Calculated properties

Q: What does DFT (LDA) give for Cu2SbBr (space group P3m1) (at 2 GPa)?
A: The theoretical bandgap energy is 0.0 eV.